First-principles data

Q: What does perturbation theory (r²SCAN) give for orthorhombic germanium(II) selenide?
A: The electronic permittivity, as AMSET was given it is 12.1.

Task: estimate the perturbation theory (r²SCAN) result for orthorhombic Ca₃AsN.
Answer: electronic permittivity, as AMSET was given it 7.4

Q: What does perturbation theory (r²SCAN) give for Ga2Te2Se (Cc) (temperature: 600, bands: hse06, carriers: electrons, doping: 19)?
A: The electronic permittivity, as AMSET was given it is 8.2.

Q: What does perturbation theory (r²SCAN) give for BiInS3 (Pnma) (temperature: 600, bands: hse06, carriers: holes, doping: 19)?
A: The electronic permittivity, as AMSET was given it is 8.8.

Task: estimate the perturbation theory (r²SCAN) result for ordered Sc₂Se₀.₅S₂.₅ (Cm) (temperature: 600, bands: hse06, carriers: electrons, doping: 19).
Answer: electronic permittivity, as AMSET was given it 7.4

Q: What does perturbation theory (r²SCAN) give for the thallium copper tin sulfide Tl₂Cu₂SnS₄ (Ibam)?
A: The electronic permittivity, as AMSET was given it is 9.3.

Task: estimate the perturbation theory (r²SCAN) result for K2ZnSe2 (Ibam).
Answer: electronic permittivity, as AMSET was given it 4.0

Task: estimate the perturbation theory (r²SCAN) result for the barium silver scandium oxide Ba₂AgScO₄ (P4/mmm).
Answer: electronic permittivity, as AMSET was given it 4.5

Task: estimate the perturbation theory (r²SCAN) result for Bi4Te3Se3 (R3m).
Answer: electronic permittivity, as AMSET was given it 19.1

Q: What does perturbation theory (r²SCAN) give for Cd₄Te₂SeS (I4̄2m)?
A: The electronic permittivity, as AMSET was given it is 6.9.

Task: estimate the perturbation theory (r²SCAN) result for LaCN₂Cl (P2₁/m).
Answer: electronic permittivity, as AMSET was given it 4.4

Task: estimate the perturbation theory (r²SCAN) result for the cadmium zinc oxide CdZn₂O₃ (Cc).
Answer: electronic permittivity, as AMSET was given it 5.6